At the optB88-vdW//rev-vdW-DF2 level, the reaction CH3OH* + F* → CH3O* + HF* on Ru(0001) precovered with 11.8 F per nm² (1.02 nm² cell) (remark: the same calculation in rev-vdW-DF2 missed its lab check on clean surfaces' barriers; an adsorbed state may be short-lived; only an estimate, as no saddle converged) shows a reverse activation barrier from the separately adsorbed products of 1.18 eV.
At the optB88-vdW//rev-vdW-DF2 level, the decomposition of surface-bound MoOF$_{4}$ to surface-bound MoOF$_{3}$ and F on Mo(110) with 10.7 coadsorbed O atoms per nm² (surface cell area 1.12 nm²) (remark: the same calculation in rev-vdW-DF2 missed its lab check on clean surfaces' barriers; the layer rearranges into a higher form than its reference, and a lower one may exist; the layer has a lower arrangement that the search missed) shows a reverse activation barrier from the separately adsorbed products of 1.14 eV.